Calculated properties

compound; space group; case; functional; remark; surface energy per unit area [J/m^2]
KPbBi; P63mc; (11-20) surface, 9.3 Å film; BEEF-vdW; doubtful: it includes the strain energy of another functional's geometry; 0.3
RuB; Immm; (010) surface, 9.8 Å film; r2SCAN+SOC; -; 3.2
(1 0 0) CoHfPt2 surface; I4/mmm, No. 139; 3.9 Å film; hybrid DFT (HSE06); doubtful: it includes the strain energy of another functional's geometry; 2.4
Mg6AgAl; I4/mmm; (100) surface, 8.9 Å film; hybrid DFT (HSE06); doubtful: it includes the strain energy of another functional's geometry; 0.8
(11-20) CN3Nb3Ti surface; R3m, No. 160; 4.6 Å film; SevenNet-0 (machine-learned potential); -; 2.0
ScO; R-3m; (10-10) surface, 9.5 Å film; DFT (r2SCAN); -; 1.3
(1 0 0) Br5PRb2 surface; I4mm, No. 107; 11.6 Å film; WC; doubtful: it includes the strain energy of another functional's geometry; 0.1
(11-20) ordered Hf0.25Ti0.75As0.5P0.5 surface; P3m1, No. 156; 8.9 Å film; DFT-PBEsol; -; 1.9
(1 0 0) AlCoCu surface; P21/m, No. 11; 15.4 Å film; HSE03; doubtful: it includes the strain energy of another functional's geometry; 1.7
(11-20) BiCdCl6K surface; P312, No. 149; 13.8 Å film; MACE-MPA-0 (machine-learned potential); -; 0.2
(0 1 0) Se4V3 surface; C2/m, No. 12; 5.0 Å film; SevenNet-l3i5 (machine-learned potential); not the ground state; 0.6
(11-20) AgCu6 surface; R-3, No. 148; 3.4 Å film; PET-MAD-S 1.6 (machine-learned potential); -; 1.7
(11-20) OZr3 surface; P6322, No. 182; 11.2 Å film; hybrid DFT (HSE06); doubtful: it includes the strain energy of another functional's geometry; 2.4
(11-20) CuGaZr surface; P-6m2, No. 187; 4.1 Å film; r2SCAN+D3(BJ)-ATM; doubtful: it includes the strain energy of another functional's geometry; 2.1
(0 0 1) SiTiZr surface; I4/mmm, No. 139; 7.3 Å film; PET-OMAD-S (machine-learned potential); -; 1.5
(0 1 0) RbSb surface; P21/c, No. 14; 10.7 Å film; DFT-PBEsol; -; 0.3
(0001) CoFe4 surface; P-3m1, No. 164; 19.2 Å film; DFT (r2SCAN); -; 3.2
(1 0 1) NiRu4Zr5 surface; P4/mmm, No. 123; 9.5 Å film; DFT-PBEsol; -; 2.6
NbAu2; Cmcm; (001) surface, 4.8 Å film; DFT (LDA); doubtful: it includes the strain energy of another functional's geometry; 1.5
(1 0 1) Cr4NiV5 surface; P4/mmm, No. 123; 8.5 Å film; DFT-PBEsol; -; 3.3
(1 0 0) Mo2Si6Ta surface; C2/m, No. 12; 11.8 Å film; DFT-PBEsol; -; 2.7
(1 1 0) Co3Ga2 surface; P4/mmm, No. 123; 7.9 Å film; PET-OMat-S (machine-learned potential); -; 1.5
Ca3Ag3AsSb2; P-62m; (10-10) surface, 12.7 Å film; hybrid DFT (HSE06); doubtful: it includes the strain energy of another functional's geometry; 0.8
(0 1 0) AgBaCrTe3 surface; P21/m, No. 11; 8.5 Å film; HISS; doubtful: it includes the strain energy of another functional's geometry; 0.5
(0 0 1) OTi3Zn2 surface; P4132, No. 213; 5.1 Å film; WC; doubtful: it includes the strain energy of another functional's geometry; 2.5
(0 1 0) Ga2Pd6Sc surface; C2/m, No. 12; 9.0 Å film; DFT-PBEsol; doubtful: the cells may differ in a second way, such as a distortion that only some of them made, so their differences needn't come from the stated change; 1.3
VIr3In2; P4/mmm; (110) surface, 8.2 Å film; SevenNet-0 (machine-learned potential); -; 1.2
(10-10) Mg5Zn surface; R32, No. 155; 7.7 Å film; HISS; doubtful: it includes the strain energy of another functional's geometry; 0.7
(1 0 0) PtTe5 surface; P2/m, No. 10; 5.1 Å film; hybrid DFT (HSE06); doubtful: it includes the strain energy of another functional's geometry; 0.3
(1 0 0) IrMnP2Sr surface; I-4m2, No. 119; 7.9 Å film; DFT (r2SCAN); doubtful: it includes the strain energy of another functional's geometry; 0.9
(1 0 0) CoSi3Zr surface; Cmmm, No. 65; 3.8 Å film; hybrid DFT (HSE06); doubtful: it includes the strain energy of another functional's geometry; 1.6
CaZn2GaAl; Imm2; (100) surface, 12.2 Å film; r2SCAN+rVV10; doubtful: it includes the strain energy of another functional's geometry; 1.3